OH-terminated amorphous SiO₂ (4.1 OH nm⁻²), reaction O-H* + HfCp(NMe2)3 → O-Hf(C5H5)(NMe2)2* + HNMe2 (HfCp(NMe2)3 = (cyclopentadienyl)tris(dimethylamido)hafnium) at a full inhibitor layer of butylphosphonic acid (bound by BuPO3H2 + OH* → PC4H10O3* + H2O; 3.4 per nm²), less one molecule per cell,, surface cell area 1.45 nm² by r2SCAN+rVV10 (remark: a spectator ligand has slipped on or left its metal; one patch of a glass that a learned potential made; the slab has a lower form) => TS bond length of the reacting H–N pair 1.04 Å, TS bond length of the reacting Hf–O pair 2.98 Å, TS bond length of the reacting O–H pair 1.70 Å, TS bond length of the reacting Hf–N pair 2.30 Å
amorphous Si₃N₄ with 4.3×10¹⁴ cm⁻² NH₂ and 4.3×10¹⁴ cm⁻² NH, reaction N-H* + Hf(NMe2)4 → N-Hf(NMe2)3* + HNMe2 (Hf(NMe2)4 = tetrakis(dimethylamido)hafnium) at a full inhibitor layer of methanesulfonic acid (bound by MeSO3H + NH2* → CH3SO3* + NH3; 3.4 per nm²), less one molecule per cell,, surface cell area 1.16 nm² by r2SCAN+rVV10 (remark: one patch of a glass that a learned potential made; the slab has a lower form) => shortest of the 4 reacting H–N distances at the transition state 1.02 Å, longest reacting H–N distance at the TS (of 4) 3.59 Å, reacting Hf-N distance at the transition state (shorter of two) 2.22 Å, transition-state Hf-N distance of the reacting pairs, longer of the two 2.68 Å
OH-terminated amorphous HfO₂ (6.7 OH nm⁻²), reaction O-H* + HfCp(NMe2)3 → O-Hf(C5H5)(NMe2)2* + HNMe2 (HfCp(NMe2)3 = (cyclopentadienyl)tris(dimethylamido)hafnium) at a full inhibitor layer of butanethiol (bound by BuSH + OH* → C4H9S* + H2O; 3.3 per nm²), less one molecule per cell,, surface cell area 1.19 nm² by r2SCAN+rVV10 (remark: an unconfirmed saddle; one patch of a glass that a learned potential made) => TS bond length of the reacting H–N pair 1.31 Å, TS bond length of the reacting Hf–O pair 2.75 Å, TS bond length of the reacting O–H pair 1.19 Å, TS bond length of the reacting Hf–N pair 2.21 Å
hydroxylated m-ZrO₂(1̄11) surface (4.5 bridging OH/nm²), reaction O-H* + Hf(NMe2)4 → O-Hf(NMe2)3* + HNMe2 (Hf(NMe2)4 = tetrakis(dimethylamido)hafnium) at a full inhibitor layer of aniline (bound by aniline + OH* → C6H6N* + H2O; 2.3 per nm²), surface cell area 1.33 nm² by r2SCAN+rVV10 => TS bond length of the reacting H–N pair 1.34 Å, TS bond length of the reacting Hf–O pair 2.20 Å, TS bond length of the reacting O–H pair 1.15 Å, TS bond length of the reacting Hf–N pair 2.14 Å
bare Ru(0001), reaction [C6H5N]H* + Ta(NMe2)5 → [C6H5N]Ta(NMe2)4* + HNMe2 (Ta(NMe2)5 = pentakis(dimethylamido)tantalum) at a full inhibitor layer of aniline (bound by aniline → C6H6N* + ½ H2; 1.9 per nm²), 1.57 nm² cell by r2SCAN+rVV10 => reacting H-N distance at the transition state (shorter of two) 1.26 Å, transition-state H-N distance of the reacting pairs, longer of the two 1.33 Å, reacting Ta-N distance at the transition state (shorter of two) 2.20 Å, transition-state Ta-N distance of the reacting pairs, longer of the two 2.33 Å
bare (100) face of TiN, reaction RuCp2 → C10H9Ru* + H* (by C-H scission, with the H going to the surface's N; RuCp2 = bis(cyclopentadienyl)ruthenium) at a full inhibitor layer of trimethoxy(propyl)silane (bound by Si(nPr)(OMe)3 → SiC5H13O2* + CH3O*; 1.7 per nm²), less one molecule per cell,, surface cell area 1.78 nm² by r2SCAN+rVV10 => TS bond length of the reacting H–N pair 1.27 Å, TS bond length of the reacting C–H pair 1.51 Å, TS bond length of the reacting C–Ti pair 2.33 Å